First-principles data

Hf3FeRh2 (P4/mmm, #123), +1.2% (001) biaxial strain; PBEsol (remark: doubtful); strain energy per atom 0.379 meV/atom
Ca3CuN2O (P4/mmm), +1% uniaxial strain along [001]; HSE06; atomic volume 15.0 Å³ per atom
Ag7Cu (R-3m, #166); PBEsol; D(E) averaged from about 0.2 eV below to about 0.2 eV above EF 0.265 states/eV per atom
HfSiC2 (Pmc21); r²SCAN; atomic volume 12.7 Å³ per atom
Cd6LaSc (P4/mmm, #123); r²SCAN; computed band gap 0.00 eV
Cs2CrBr6 (Fm-3m, #225), under uniaxial strain of +3% in the [110] direction; r²SCAN; atomic volume 34.6 Å³ per atom
Na4Co7O16 (P2_1, #4); r²SCAN; bulk modulus B0 120 GPa
ZrTaNi2Ge4 (P4mm, #99); SevenNet-l3i5 (machine-learned potential); elastic tensor component C44 68.81 GPa; ν (Hill average) 0.324; longitudinal wave velocity of the polycrystalline aggregate 4.937 km/s; transverse wave speed cT in a polycrystalline solid 2.521 km/s; elastic-constant Debye temperature TD 337.8 K
SnGa4Te7 (Pc, #7); revM06; computed direct band gap 3.324 eV
AlSF (P2_1/m, #11); HSE06+D3(BJ); computed direct band gap 5.349 eV
Nb5TaC3N3 (P3m1, #156); r²SCAN; atomic volume 11.2 Å³ per atom
TiRuAl (Amm2, #38), under uniaxial strain of +3% in the [001] direction; r²SCAN; D(E) averaged from about 0.4 eV below to about 0.4 eV above EF 0.922 states/eV per atom; strain energy per atom 7.552 meV/atom; σ (uniaxial, tension positive) 5.421 GPa
ZrNbSi2Sb2 (P4mm, #99); PBEsol; density 7.120 g/cm3; nearest-neighbor distance averaged over all atoms 2.732 Å; unit-cell parameter a 3.662 Å; c 8.416 Å; average of the 9 shortest interatomic distances from the Sb site 3.042 Å
Cd6Co (R-3); HSE06 (remark: doubtful); atomic volume 20.5 Å³ per atom
Ca6Sc2O (Fm-3m, #225); r²SCAN; bulk modulus B0 30 GPa
Sr2LuBiO6 (C2/m, #12); r²SCAN; atomic volume 14.7 Å³ per atom
CdAl2Te4 (P-42m, #111); HSE06; formation energy per atom -0.59 eV/atom
Ga6N2P3As (P3m1); r²SCAN; unit-cell parameter a 3.676 Å; c 18.01 Å; density 4.840 g/cm3; nearest-neighbor distance averaged over all atoms 2.177 Å; shortest P nearest-neighbour distance 2.289 Å; d_max from P to its first coordination shell 2.352 Å
Ga7NP6 (R3m, #160); HSE06; computed direct band gap 0.500 eV
Be2Zn3S3Te2 (R3m, #160); r²SCAN; conduction-band effective mass 0.24 m_0
MgSc2O (R-3m, #166); HSE06; formation energy per atom -1.51 eV/atom
CdZnS2 (P3m1, #156), -1% (0001) biaxial strain; LDA; conduction-band effective mass 0.15 m_0
Pd7In (I4/mmm, #139), under uniaxial strain of -3% in the [001] direction; r²SCAN; unit-cell parameter a 4.006 Å; c 15.40 Å; density 11.55 g/cm3; nearest-neighbor distance averaged over all atoms 2.766 Å; shortest In nearest-neighbour distance 2.791 Å; d_max from In to its first coordination shell 2.833 Å
CaCdPH (P6_3mc, #186); r²SCAN-L; atomic volume 19.0 Å³ per atom